{"formula": "MnRh2O4 (1 1 1)", "sg": "Fd-3m", "xc": "r2SCAN", "r²SCAN adsorption energy E_ads of molecularly adsorbed H2 [eV]": -1.02}
{"formula": "rock-salt SrO", "sg": "Fm-3m", "xc": "r2SCAN", "net magnetic moment μ [μ_B/atom]": 0.00}
{"formula": "Ca3Pt2", "sg": "C2/m", "xc": "r2SCAN", "remark": "another defect is cheaper", "minimum swap energy ΔE_swap over pairs of unlike atoms [eV]": 1.55}
{"formula": "CrMnB8", "sg": "P21212", "xc": "r2SCAN", "largest atomic magnetic moment [μ_B]": 0.46, "spontaneous magnetization [T]": 0.00, "magnitude of the spin polarization at the Fermi level [%]": 0.00, "ferromagnetic stabilization energy relative to the lowest competing magnetic order [meV per magnetic atom]": -5}
{"formula": "Sc3Ir", "sg": "Cmcm", "xc": "r2SCAN", "net magnetic moment μ [μ_B/atom]": 0.00}
{"formula": "FeAl3Si2", "sg": "Pbcn", "case": "(010) surface, no spin", "xc": "r2SCAN", "E_surf [J m-2]": 1.50}
{"formula": "ZnIn2SnN4", "sg": "I-4", "xc": "HSE06", "computed smallest valence-to-conduction band separation at the same k-point [eV]": 0.83, "bandgap calculated with spin–orbit coupling (SOC) [eV]": 0.82}
{"formula": "Rb2SrSnO4 (1 0 0)", "sg": "I-4", "xc": "r2SCAN", "r²SCAN adsorption energy E_ads of molecularly adsorbed H2 [eV]": -0.16}
{"formula": "SrMn15TeS15", "sg": "Cm", "xc": "HSE06", "ρ_calc [g/cm³]": 4.22}
{"formula": "ordered Na1.5Li0.5Mo3Se4", "sg": "P1", "xc": "r2SCAN", "volume per atom [Å^3/atom]": 20.4}
{"formula": "RbHf4Ta2N9", "sg": "C2/m", "xc": "r2SCAN", "formation enthalpy [eV atom⁻¹]": -1.54}
{"formula": "Ba2PdH4", "sg": "Pnma", "case": "(111) surface", "xc": "r²SCAN+rVV10", "E_surf [J m-2]": 0.61}